α-cristobalite SiO2(101) with 4.9 single silanols per nm², reaction O-Fe(C5H5)* + H2S → O-Fe(SH)* + CpH (co-reactant's ligand exchange; following O-H* + FeCp2 → O-Fe(C5H5)* + CpH; the grafted Fe is bonded to one O and one OH of the surface), 1.63 nm² cell / transition-state theory on rev-vdW-DF2//r2SCAN+rVV10 (remark: r2SCAN+rVV10 missed its lab check on barriers; the products lie above the transition state) / log10 of the gas-surface reaction rate in s⁻¹ per free site at a reactant gas pressure of 1 Torr and 100 °C 1.3 / log10 of the gas-surface reaction rate in s⁻¹ per free site at a reactant gas pressure of 1 Torr and 200 °C 1.4 / log10 of the gas-surface reaction rate in s⁻¹ per free site at a reactant gas pressure of 1 Torr and 300 °C 1.6 / log10 of the gas-surface reaction rate in s⁻¹ per free site at a reactant gas pressure of 1 Torr and 400 °C 1.7 / log10 of the rate coefficient in s⁻¹ for crossing the barrier out of the adsorbed state at 100 °C 6.2 / log10 of the rate coefficient in s⁻¹ for crossing the barrier out of the adsorbed state at 200 °C 7.6